First-principles data

| Formula | Case | Theory | Remark | Bader charge of Al (ground state) [e] | Bader charge of Al (with the core hole, counting its charge) [e] |
|---|---|---|---|---|---|
| amorphous Al2O3 with 7.2 F atoms/nm² | surface Al atom (bonded to 2 F and 2 O, and to N of the adsorbate; 0.8 Å below the adsorbate-free surface's top heavy atom) beside intact adsorbed SiMe2(NMe2)2, θ = 0.90 nm⁻² | r2SCAN on r2SCAN+rVV10 geometries | one small patch, and a learned potential made the glass; the surface is metastable, as it has a lower form | 2.50 | 2.94 |